First-principles data

Ti₅RhZn₄ in P4/mmm
functional: r²SCAN
nearest-neighbour bond length d(Ti–Rh): 2.67 Å
nearest-neighbour bond length d(Ti–Zn): 2.70 Å

La₄In₅S₁₃ in Pbam
functional: r²SCAN
nearest-neighbour bond length d(In–S): 2.46 Å
nearest-neighbour bond length d(La–S): 2.92 Å

CoPt3Bi8 in P2/m
functional: r²SCAN+rVV10
nearest-neighbour bond length d(Co–Bi): 2.57 Å
nearest-neighbour bond length d(Pt–Bi): 2.75 Å

TiFeRhGe in F4̄3m
functional: r²SCAN
nearest-neighbour bond length d(Fe–Ge): 2.59 Å
nearest-neighbour bond length d(Ti–Fe): 2.59 Å
nearest-neighbour bond length d(Ti–Rh): 2.59 Å

FeRh₅Al₆ in Immm
functional: r²SCAN
nearest-neighbour bond length d(Fe–Al): 2.50 Å
nearest-neighbour bond length d(Rh–Al): 2.54 Å

Tl2CeNpSe4 in P2/m
functional: r²SCAN+rVV10
nearest-neighbour bond length d(Np–Se): 2.94 Å
nearest-neighbour bond length d(Ce–Se): 2.97 Å
nearest-neighbour bond length d(Tl–Se): 3.30 Å

In6SnTe10 in C2
functional: r²SCAN+rVV10
nearest-neighbour bond length d(In–Te): 2.75 Å
nearest-neighbour bond length d(Sn–Te): 3.12 Å

C₁₁H₁₈N₄S₃ in P2₁
functional: r²SCAN+rVV10
nearest-neighbour bond length d(C–H): 1.09 Å
nearest-neighbour bond length d(C–N): 1.31 Å
nearest-neighbour bond length d(C–S): 1.68 Å

YRuGeSi in P21/m
functional: r²SCAN
nearest-neighbour bond length d(Ru–Si): 2.32 Å
nearest-neighbour bond length d(Ru–Ge): 2.41 Å
nearest-neighbour bond length d(Y–Si): 2.93 Å

Mg2Ir3Zn6 in C2/m
functional: r²SCAN
nearest-neighbour Zn–Zn distance: 2.57 Å
nearest-neighbour bond length d(Ir–Zn): 2.62 Å
nearest-neighbour bond length d(Mg–Zn): 2.68 Å

CoTeS2 in R-3m
functional: r²SCAN
nearest-neighbour bond length d(Co–S): 2.27 Å
nearest-neighbour bond length d(Te–S): 2.66 Å

C₁₆H₁₄CuN₈ in P2₁/c
functional: r²SCAN+rVV10
nearest-neighbour bond length d(C–H): 1.08 Å
nearest-neighbour bond length d(C–N): 1.34 Å
nearest-neighbour bond length d(Cu–N): 1.95 Å

Ba₃Ga₂GeSi in Imm2
functional: r²SCAN
nearest-neighbour Ga–Ga distance: 2.48 Å
nearest-neighbour bond length d(Ga–Si): 2.54 Å
nearest-neighbour bond length d(Ga–Ge): 2.58 Å
nearest-neighbour bond length d(Ba–Ga): 3.47 Å
nearest-neighbour bond length d(Ba–Ge): 3.47 Å

Y₃Cu₂Zn in P4/mmm
functional: r²SCAN
nearest-neighbour bond length d(Y–Cu): 2.99 Å
nearest-neighbour bond length d(Y–Zn): 3.06 Å

Sr2Au3Ga in Fmmm
functional: r²SCAN
nearest-neighbour bond length d(Au–Ga): 2.55 Å
nearest-neighbour bond length d(Sr–Au): 3.32 Å

CaFeRhAs2 in I-4m2
functional: r²SCAN
nearest-neighbour bond length d(Fe–As): 2.42 Å
nearest-neighbour bond length d(Rh–As): 2.42 Å
nearest-neighbour bond length d(Ca–As): 3.24 Å